A germanium substitutional on zirconium next to a niobium substitutional on zirconium in monoclinic ZrO<sub>2</sub> (space group P2<sub>1</sub>/c) (charge 0, spin 1/2, about C1 symmetry, nucleus: Zr with 7 O at 2.05 to 2.28 Å, 3.65 Å from the atom with the most spin) was studied in PBEsol on HSE06 geometries (remark: hardly checked against measurements for such a metal; this charge is never the stable one; the isotropic part is numerically unsure by about 3 MHz; the isotropic part lacks core polarization), where its isotropic ⁹¹Zr hyperfine coupling a equals -6.03 MHz.